{"compound": "rearranged fluorinated β-Ga2O3(010) (terminal F and μ-F) + 2.9 adsorbed HF/nm²", "system": "removal of one surface atom as GaF3(g), 1.37 nm² surface cell", "method": "r2SCAN+rVV10", "remark": "not checked against measurements; a rebuilt layer, which a real surface needn't reach; an upper bound", "removal energy (at the easiest site found, with any ligands taken from the surface) [eV]": 4.13}
{"compound": "m-ZrO2 (space group P21/c) with substitutional Ga at 6.25% and Sc at 6.25% of cation sites plus charge-compensating vacancies at 3.12% of O sites", "system": "relaxed lattice parameters and positions (zero stress), one Zr28Ga2Sc2O62 SQS, no configurational averaging", "method": "DFT-HSE06", "mean static permittivity (at fixed strain)": 19.4, "lowest principal static permittivity (at fixed strain)": 17.0, "middle principal static permittivity (at fixed strain)": 20.0, "highest principal static permittivity (at fixed strain)": 21.2}
{"compound": "amorphous SiO2 surface bearing 4.1 OH groups per nm²", "system": "reaction O-H* + Hf(NMe2)4 → O-Hf(NMe2)3* + HNMe2 (Hf(NMe2)4 = tetrakis(dimethylamido)hafnium) at a full inhibitor layer of 1,3-dimethylimidazol-2-ylidene (bound by IMe + H* → C5H9N2*; 0.7 per nm²), 1.45 nm² supercell", "method": "r2SCAN+rVV10", "remark": "not checked against measurements; one patch of a glass that a learned potential made; the slab has a lower form", "reaction energy (from the separated reactants to the adsorbed products) [eV]": -2.29, "reaction energy (from the separated reactants to the separated products) [eV]": -2.12}
{"compound": "Ru", "space_group": "P63/mmc", "system": "free-standing 0.8 nm diameter [2-1-10] nanowire, 10 atoms per repeat, 300 K, current along the wire, by projection on atomic spheres", "method": "DFT-r2SCAN", "remark": "magnetic here, unlike the bulk, perhaps spuriously; functionals differ widely on its moments", "share of the ballistic conductance (on the undercoordinated atoms) [%]": 87.0}